DFT results

Formula & Space group & Functional & Remark & Excess enthalpy over a mechanical mixture of R3 YAl$_{3}$O$_{6}$ and R3 YSc$_{3}$O$_{6}$ [meV per atom] \\
\hline
Al$_{2}$O$_{6}$ScY & R3 & DFT-PBEsol & doubtful: it includes the strain energy of another functional's geometry & 59.13 \\